Simulation summary

We ran r2SCAN+D3(BJ) on In2Ga3AlSb6 (space group #115) (remark: doubtful: it includes the strain energy of another functional's geometry) and found that its formation energy per atom is -0.19 eV per atom.